Computed values

| crystal | symmetry | case | method | remark | static dielectric constant | expt. |
|---|---|---|---|---|---|---|
| Ga3 N4 Y1 | Pm | on the lattice of InGa3N4 | DFT (PBE) | - | 12 | - |
| tetragonal SrZrO$_{3}$ | I4/mcm | - | DFT (PBE) | - | 59 | SrZrO3 (Pnma): static permittivity = 30 (ceramic, at 11 GHz) |
| Cl1 H1 Na2 | R$\bar{3}$m | +2% biaxial strain in the (0001) plane | DFT (PBEsol) | - | 10 | - |
| Cl2 H4 Mg1 O2 | C2/m | +2.25% shear strain between [001] and [010] | DFT (PBE) | - | 5 | - |
| ordered MgSn$_{0.5}$Si$_{0.5}$O$_{3}$ | R3 | - | DFT (PBE) | - | 11 | - |
| O3 Sr1 Ti1 | P4mm | at 5 GPa | DFT (PBEsol) | doubtful | 452 | O3 Sr1 Ti1 (Pm-3m) at ambient pressure: static permittivity = 310 (300 K, at 10-1000 GHz) |
| ordered Hf$_{0.5}$Ti$_{0.5}$O$_{2}$ | P2$_{1}$2$_{1}$2 | +4.5% shear strain between [100] and [010] | DFT (PBEsol) | - | 67 | unstrained Hf0.5Ti0.5O2 (phase not stated): static permittivity = 34.6 (ceramic, furnace-cooled (low) form) |
| Hf1 O4 Sn1 | P2$_{1}$/m | - | DFT (PBE) | - | 20 | - |
| ordered Mg$_{0.5}$Zn$_{0.5}$O | P3m1 | +1% biaxial strain in the (0001) plane | DFT (PBE) | - | 8 | - |
| ordered LaCl$_{1.5}$I$_{1.5}$ | Amm2 | +0.75% uniaxial strain along [100] | PBE+D3(BJ) | - | 12 | - |
| antiperovskite Na$_{3}$OI | - | +1.2% biaxial strain in the (001) plane | DFT (PBE) | - | 9 | - |
| ordered Ga$_{0.25}$Al$_{0.75}$N | P$\bar{4}$m2 | - | DFT (PBEsol) | - | 9 | - |
| Al1 Ga1 In1 P3 | Imm2 | - | DFT (PBE) | - | 13 | - |
| Cl4 Pd1 Pt1 | Pc | - | DFT (PBEsol) | doubtful | 7 | - |
| Mg5 O6 Zn1 | P2/m | +0.75% shear strain between [001] and [100] | DFT (PBE) | - | 13 | - |
| Al3 O6 Sc1 | P$\bar{3}$m1 | -3% biaxial strain in the (0001) plane, other dimensions held | DFT (PBEsol) | - | 13 | - |